Crystal & Case & Theory & Remark & E_act (adsorbed reactants → TS) [eV] & TS energy relative to isolated reactants [eV] & Reverse barrier height [eV] & Overall forward barrier (maximum energy rise between any two states in reaction order) [eV] \\
\hline
α-cristobalite SiO2(101) surface with a coverage of 4.9 F/nm² & etch step (*O)2SiF2 + CF4(g) → (*O)SiF3 + *OCF3 (CF4 breaking the Si-O back bond; once the site has reacted with 1 HF), 1.63 nm² cell & RPBE//r2SCAN+rVV10 & r2SCAN+rVV10 missed its lab check on barriers & 3.63 & 3.85 & 2.37 & 3.85 \\